Calculated properties

Task: estimate the phonons at Γ and the response to a field (r2SCAN) result for SrO2 (strontium peroxide) (Cmce, orthorhombic) (temperature: 600, bands: hse06, carriers: electrons, doping: 21).
Answer: static permittivity, as AMSET was given it 12.3 and polar phonon's effective energy 48 meV

Q: What does DFT-r2SCAN give for TiAlGe (Cmcm, orthorhombic) (spin-orbit: if heavy)?
A: The phonon-limited resistivity at 300 K along the best direction in r2SCAN, with any correction for spin-orbit coupling is 11.44 μΩ cm, the ratio of the highest to the lowest resistivity by direction in r2SCAN, with any correction for spin-orbit coupling is 2.66, the phonon-limited resistivity at 77 K by Ziman's formula in r2SCAN, with any correction for spin-orbit coupling is 1.85 μΩ cm, the rise of the phonon-limited resistivity with temperature at 300 K in r2SCAN, with any correction for spin-orbit coupling is 0.391 % per K, the Drude lifetime of the electrons at 300 K in r2SCAN, with any correction for spin-orbit coupling is 14.6 fs and the plasma energy in r2SCAN, with any correction for spin-orbit coupling is 4.33 eV.

Q: What does DD-r2SCANH with spin-orbit coupling give for Cs2GeCl2F2 (Pnma)?
A: The calculated band gap is 7.42 eV.

Q: What does DFT-r2SCAN give for Al2GeAs (P-4m2)?
A: The volume is 23.3 Å³/atom.

Task: estimate the DFT-r2SCAN result for a (0001)-oriented CrTc2C2 surface (P6_3/mmc, hexagonal) (spin polarization neglected).
Answer: work function 4.30 eV

Q: What does TASK give for Cd3BeSe4 (P-43m, cubic)?
A: The calculated band gap is 2.60 eV.

Q: What does DFT-r2SCAN give for Cs3SrSiS4I (C2/c, monoclinic)?
A: The lattice thermal conductivity in its best direction at 300 K by the Boltzmann equation in r2SCAN is 0.24 W/(m K).

Q: What does Boltzmann equation in r2SCAN give for CaHfSi2O7 (C2)?
A: The share of the lattice thermal conductivity that is tunnelling between modes at 300 K by the Boltzmann equation in r2SCAN is 12.46 %, the ratio of the best direction's lattice thermal conductivity to the worst's at 300 K by the Boltzmann equation in r2SCAN is 1.68, the lattice thermal conductivity in its worst direction at 300 K by the Boltzmann equation in r2SCAN is 2.34 W/(m K), the mean width of the phonons, as a share of their frequency, at 300 K by the Boltzmann equation in r2SCAN is 3.71 % and the mean lattice thermal conductivity in r2SCAN at 300 K is 3 W/(m K).

Task: estimate the isotropic Eliashberg theory in r2SCAN result for NiAlSi (P4_2/mmc, tetragonal) (spin-orbit: if heavy).
Answer: superconducting temperature by isotropic Eliashberg theory in r2SCAN, with any correction for spin-orbit coupling 0.0 K

Task: estimate the DFT-r2SCAN result for ZrBeP2 (I-42d, tetragonal).
Answer: shear modulus 12 GPa and Young's modulus 35 GPa

Q: What does DFT-r2SCAN give for MgZr4N6 (C2/c, monoclinic)?
A: The bulk modulus is 185 GPa.

Q: What does r2SCAN, without spin-orbit coupling, over all directions give for LuBr3 (lutetium bromide) (R-3c, rhombohedral)?
A: The electron effective mass is 0.81 m_e.